DFT results

We ran r2SCAN, averaged at 300 K, over all directions on SrLu2H4O2 (#164) and found that its direction-averaged hole mass is 1.35 m_e.
When LiAl3 (R-3m) is calculated with PBEsol, the net spin moment is 0.00 μB/atom.
We ran r2SCAN+U on SrCu10O6 (#5) and found that its V/N is 14.0 Å³ per atom.
We ran r2SCAN+rVV10 on HgCd2Te3 (#36) and found that its formation energy is -0.39 eV atom⁻¹.
We ran PBEsol on Pd2AuCd (P4/mmm) and found that its electrical resistivity at 300 K is 2.7 μΩ cm.
We ran the Boltzmann equation for a metal (on r2SCAN's electron-phonon coupling, with PBEsol's spin-orbit correction) on TaZn2Al (#123) (spin-orbit: if heavy) and found that its resistivity due to phonon scattering at 300 K, calculated with the r2SCAN functional and any correction for spin-orbit interaction is 7.18 μΩ cm, its electrical resistivity due to phonon scattering at 300 K in the direction of highest conductivity (r²SCAN plus any spin-orbit coupling correction) is 6.93 μΩ cm, its resistivity anisotropy ρ_max/ρ_min (r2SCAN, with any spin-orbit correction) is 1.12, its electron MFP at 300 K (r²SCAN, incl. SOC correction if any) is 24.4 nm, its Drude relaxation time at 300 K (r2SCAN, with any spin-orbit correction) is 25.4 fs and its 300 K resistivity of 8-nm-wide square nanowires from r2SCAN, corrected for spin-orbit interaction where applicable is 27.5 μΩ cm.
We ran r2SCAN+rVV10 on the (02-21) surface of KNaSn2Cl6 (R3) and found that its γ_surf is 0.22 J m⁻².
When Mg2ZnSb6 (I4122) (temperature: 300) is calculated with Boltzmann equation in PET-MAD, on a structure that the potential relaxed and DFT didn't, the MLIP-BTE fraction of phonon thermal conductivity arising from intermode tunneling at 300 K is 7.35 %, the MLIP-BTE ratio of four-phonon to total scattering for heat-conducting modes at T = 300 K is 10.4 %, the phonon MFP at 50% of cumulative κ_L at 300 K from the Boltzmann transport equation with an MLIP is 49.5 nm, the a-axis lattice thermal conductivity at 300 K (BTE, machine-learned potential) is 1.72 W m-1 K-1, the b-axis lattice thermal conductivity at 300 K (machine-learned interatomic potential, phonon BTE) is 1.72 W m-1 K-1 and the lattice contribution to the c-axis thermal conductivity at 300 K from Boltzmann transport theory with a machine learning potential (MLP) is 2.21 W m-1 K-1.
We ran r2SCAN+rVV10 on Hg2Cd(AsF6)F (#159) and found that its density is 6.32 g/cm³, its E_hull (compound itself excluded from the hull) is 165 meV atom⁻¹ and its cohesive energy (E_coh) is 2.96 eV atom⁻¹.
We ran r2SCAN on RbTeO3 (#225) and found that its calculated bandgap energy is 0.12 eV.
When KNiGa4As2 (#166) is calculated with PBEsol, the V/N is 20.2 Å³ per atom.
We ran r2SCAN+rVV10 on MgP3Te (#4) and found that its V/N is 26.3 Å³ per atom.
We ran r2SCAN+rVV10 with the gap of HSE06, with independent particles on Li3Se4 (#1) and found that its k_film(193 nm) is 0.98 and its optical constant n of the film at a wavelength of 193 nm is 2.28.
When Heusler Rh2MnPb is calculated with r2SCAN, the bulk modulus is 168 GPa.
We ran Eliashberg theory (on r2SCAN's linear response, with PBEsol's spin-orbit correction) on TiPd5Hg2 (P4/mmm) (spin-orbit: if heavy) and found that its r2SCAN superconducting transition temperature from isotropic Eliashberg theory including any spin-orbit correction is 0.0 K, its superconducting transition temperature from anisotropic Eliashberg theory in r2SCAN, including any correction for spin-orbit coupling is 0.0 K, its electron-phonon mass enhancement parameter λ at the r2SCAN level, after any spin-orbit coupling correction is 0.16, its r2SCAN logarithmically averaged phonon energy ħω_log, with the spin-orbit coupling correction if any is 11.2 meV, its electronic heat capacity coefficient calculated with r2SCAN, after any correction for spin-orbit interaction is 4.97 mJ/(mol K²) and its product λ⟨ω²⟩ of EPC constant and mean square phonon frequency is 32 meV².
When ZnGa2SnP4 (I-4) is calculated with r2SCANh, the calculated lowest direct bandgap is 1.97 eV, the calculated band-gap energy (incl. SOC) is 1.83 eV, the density is 4.36 g/cm³ and the E_hull (compound itself excluded from the hull) is 4 meV atom⁻¹.
We ran r2SCAN on Ba2Hg3S2 (P4/nmm) and found that its V/N is 31.4 Å³ per atom.
When RbCu2TaTe4 (#40) is calculated with r2SCAN+rVV10, the calculated bandgap energy is 1.35 eV.
When Li3PbBi3ZnCl16 (P-4) is calculated with r2SCAN+rVV10, the pressure coefficient of the mean refractive index is 12.57 10⁻³ per GPa, the stress-optical constant C_max is 47.4 per TPa, the maximum acousto-optic figure of merit M_2 for longitudinal waves is 12.22 10⁻¹⁵ s³/kg and the maximum n⁷p²/(ρv) for Brillouin scattering is 291.4 10⁻⁹ m² s/kg.
When Ni2CrWO8 (#59) is calculated with Meep, on r2SCAN with the gap of HSE06, the ER of the wire-grid polarizer (WGP) at 193 nm is 43.3 dB and the transmittance of the wire-grid polariser at a wavelength of 193 nm is 28 %.
When MnAl3Sb3Se (#25) is calculated with HSE06, the formation energy is -0.43 eV atom⁻¹.
We ran r2SCAN+rVV10 on the (111) surface of Ag2Sn2Te3 (P21/c) (remark: perhaps lowered by a distortion) and found that its γ_surf is 0.35 J m⁻².
When CaTiVCo2Sb3 (#156) (temperature: 300) is calculated with Boltzmann equation in PET-MAD, on a structure that the potential relaxed and DFT didn't, the average κ_L at 300 K (MLIP, BTE) is 5.47 W m-1 K-1, the lattice thermal conductivity along the most conductive direction at 300 K from the Boltzmann transport equation with a machine-learned potential is 6.43 W m-1 K-1, the lowest directional lattice thermal conductivity at 300 K from the Boltzmann transport equation with a machine-learning interatomic potential is 3.57 W m-1 K-1, the κ_L,max/κ_L,min at 300 K (MLIP, BTE) is 1.80, the isotropic average of κ_l at 300 K in the absence of isotopic disorder (MLFF-based Boltzmann transport calculation) is 5.52 W m-1 K-1 and the average phonon broadening relative to mode frequency at 300 K from the BTE with a machine-learning force field is 0.95 %.
We ran r2SCAN+rVV10 on MgIn2Se4 (#166) and found that its density is 4.98 g/cm³, its E_hull (compound itself excluded from the hull) is -11 meV atom⁻¹ and its cohesive energy (E_coh) is 3.47 eV atom⁻¹.